Computed values

r2SCAN+rVV10 predicts that the polar o-phase of Hf0.5Zr0.5O2 (Pca2₁) ((101) layer strained biaxially by +1%, random alloy modelled by a single Hf16Zr16O64 SQS, no domain walls, long axis as 1 and polarization direction as 3, fluorite taken as the nonpolar reference) (remark: not checked against measurements) has an effective piezoelectric coefficient d33,f of a clamped film along the film normal of -3.11 pm/V. r2SCAN+rVV10 gives polar orthorhombic (Pca21) Hf0.5Zr0.5O2 with Al on 12.5% of the cation sites and F on 6.25% of the anion sites (stress-free, one quasi-random Hf14Zr14Al4O60F4 cell, single domain, axis 1 the long one and 3 along the polarization as counted from fluorite) (remark: not checked against measurements; a more distorted form of the stress-free polar phase is lower) an effective piezoelectric coefficient d33,f of a clamped film along c of -4.55 pm/V. DFT-PBEsol gives wurtzite Al0.67Sc0.33N containing 16.7 at.% yttrium relative to total cations (single-domain (0001) epitaxial film, -1% biaxial strain, alloy modeled by one Al24Sc16Y8N48 SQS) (remark: the same calculation in r2SCAN+rVV10 missed its lab check) an effective piezoelectric coefficient d33,f of a clamped film along the film normal of 17.67 pm/V. DFT (LDA) predicts that orthorhombic (oIII, Pca2_1) HfO2 with 1.56% of its oxygen sites left vacant without charge compensation ((001) film, ε_biaxial = 0%, Hf32O63 per cell, monodomain, long axis ∥ x_1, P (vs. fluorite) along +x_3) (remark: not checked against measurements) has an effective piezoelectric coefficient d33,f of a clamped film along the film normal of -4.16 pm/V.